Calculated properties

With DFT (r2SCAN), we obtain for CoSnF6 (space group R-3) a largest on-site spin moment of 2.708 μ_B.

Calculations on the (101) surface of Mn2GeSe4 (space group I-42m) (15.2 Å film) with DFT (LDA) (remark: not the ground state) yield a largest on-site spin moment of 4.174 μ_B.

Calculations on a neutral Rb interstitial (Rbᵢ) in RbCl₂ (space group I4/mmm) (30-atom supercell) with DFT (PBEsol) yield a largest on-site spin moment of 0.098 μ_B.

With DFT (r2SCAN), we obtain for the (001) face of GaNiO₃ (space group R-3) (film thickness 8.8 Å) a largest on-site spin moment of 1.638 μ_B.

With DFT (r2SCAN), we obtain for the (100) face of orthorhombic MnBiO₃ (film thickness 11.2 Å) a largest on-site spin moment of 3.482 μ_B.

Calculations on a neutral vacant Mo site (Va_Mo) (site 4 of 4) in Mo₂S₃Te (space group Pmm2) (24-atom supercell) with DD-RSH-CAM yield a largest on-site spin moment of 0.509 μ_B.

Calculations on the (100) face of MnInF₃ (space group Ama2) (film thickness 8.1 Å) with BEEF-vdW (remark: not the ground state) yield a largest on-site spin moment of 4.549 μ_B.

Calculations on CrRbCl₃ (space group C2/c) with HSEsol (remark: not the ground state) yield a largest on-site spin moment of 3.598 μ_B.

With DFT (r2SCAN), we obtain for the (001) surface of monoclinic FeAsO4 (space group P21/c) (11.0 Å film) (remark: not the ground state) a largest on-site spin moment of 3.969 μ_B.

With DFT (PBEsol), we obtain for FeKSSe (space group P2) a largest on-site spin moment of 2.560 μ_B.

Calculations on the (11-20) face of NiGeO₃ (space group R-3) (film thickness 7.4 Å) with DFT (r2SCAN) yield a largest on-site spin moment of 1.679 μ_B.

With DFT (PBEsol), we obtain for a neutral vacant F site (Va_F) in OsCdF₆ (space group R-3) (32-atom supercell) (remark: doubtful: differences from other cells or methods may come from unequal k-meshes, smearings or other settings) a largest on-site spin moment of 1.512 μ_B.

With vdW-DF-cx, we obtain for SrVZnF6 (space group P312) a largest on-site spin moment of 2.746 μ_B.

With r2SCAN+D3(BJ)-ATM, we obtain for the (010) face of VCa₂O₄ (space group Pbam) (film thickness 4.6 Å) a largest on-site spin moment of 0.871 μ_B.

Calculations on the (11-20) face of AgNiF₂ (space group R-3m) (film thickness 4.4 Å) with DFT (r2SCAN) yield a largest on-site spin moment of 1.742 μ_B.

Calculations on PuLa₃Br₁₂ (space group P-6) with DFT (r2SCAN) yield a largest on-site spin moment of 5.024 μ_B.

Calculations on CrCuBaS₃ (space group P2₁/m) with DFT (r2SCAN) yield a largest on-site spin moment of 2.917 μ_B.

Calculations on a thin (001)-oriented layer of SnTiZr (film thickness ~8 Å, plane indexed on the ordered lattice, Ga replacing the outermost Sn atoms) with hybrid DFT (HSE06) yield a largest on-site spin moment of 1.041 μ_B.

With DFT (PBEsol), we obtain for the (110) face of ReTl₂Cl₂Br₄ (space group C2/m) (film thickness 23.0 Å) (remark: not the ground state) a largest on-site spin moment of 1.858 μ_B.

Calculations on a neutral Ga interstitial (Gaᵢ) in GaCrMg₁₄ (space group P-6m2) (32-atom supercell) with DFT (PBEsol) (remark: doubtful: the result may have an error that comes from the set-up or the analysis) yield a largest on-site spin moment of 3.823 μ_B.

Calculations on the (100) face of Al₄Cr₃ (space group I4/mmm) (film thickness 6.0 Å) with MVS (remark: doubtful) yield a largest on-site spin moment of 3.889 μ_B.

With hybrid DFT (HSE06), we obtain for the (10-11) surface of SrMn2F6 (space group P-31m) (7.0 Å film) (remark: doubtful: the result may have an error that comes from the set-up or the analysis) a largest on-site spin moment of 4.406 μ_B.

With hybrid DFT (HSE06), we obtain for Al₁₀Cu₂MoFeLa₂ (space group C2) (remark: doubtful) a largest on-site spin moment of 2.216 μ_B.

With DFT (LDA), we obtain for neutral H in an interstitial position (Hᵢ) in Na₃Fr₂Br₅ (space group C2/m) (30-atom supercell) (remark: doubtful: differences from other cells or methods may come from unequal k-meshes, smearings or other settings) a largest on-site spin moment of 0.294 μ_B.